Li$_2$SO$_4$ (lithium sulphate) (I-42m, tetragonal), element: Li, temperature: 600, vacancies: 2 by PET-MAD, by classical dynamics → log10 of Li's tracer diffusion coefficient (or its upper limit) at 600 K with 2% of its sites empty, in dynamics under a universal potential -6.52 cm²/s, log10 of Li's ionic conductivity (or its upper limit) at 600 K with 2% of its sites empty, in dynamics under a universal potential -1.54 S/cm